Simulation summary

[r2SCAN+rVV10] bare cobalt(0001), WCl5 adsorbed, 0.84 nm² cell (remark: its electronic state is in doubt): closest approach of the molecule's W to any surface Co atom = 2.46 Å, closest approach of the molecule's Cl to any surface Co atom = 2.32 Å, maximum W-Cl bond elongation upon adsorption = 12 %, net Bader charge on the adsorbed molecule = -1.13 e